NiSn (P63/mmc) was studied in DFT-PBE, where its magnetic moment equals 0.0 μB/atom.
Within r2SCAN+U, Li₃FeO₄ (Cmmm, No. 65) is found to have a magnetic moment of 0.0 μB/atom.
NaLa2OsO6 (P21/c) was studied in DFT-PBE, where its magnetic moment equals 0.0 μB/atom.
Within r2SCAN+U, SrNiTi₂O₆ (R3, No. 146) is found to have a magnetic moment of 0.0 μB/atom.
VSeS (P63mc) was studied in r2SCAN+rVV10 (remark: the magnetic order is undecided), where its magnetic moment equals 0.0 μB/atom.
Within DFT-r2SCAN, Li2MnIn (F-43m) is found to have a magnetic moment of 1.0 μB/atom.
Within DFT-PBE, rock-salt ScAs (Fm-3m) is found to have a magnetic moment of 0.0 μB/atom.
CsLiCdS₂ (I4̄m2, No. 119) was studied in DFT-r2SCAN, where its magnetic moment equals 0.0 μB/atom.
Within HSEsol, thallium bismuth selenide (R3̄m, No. 166) is found to have a magnetic moment of 0.0 μB/atom.
rocksalt magnesia was studied in r2SCAN+U, where its magnetic moment equals 0.0 μB/atom.
Within DFT-HSE06, YInSe2 (R-3m) is found to have a magnetic moment of 0.0 μB/atom.
strontium hydride bromide (P4/nmm, No. 129) was studied in DFT-r2SCAN, where its magnetic moment equals 0.0 μB/atom.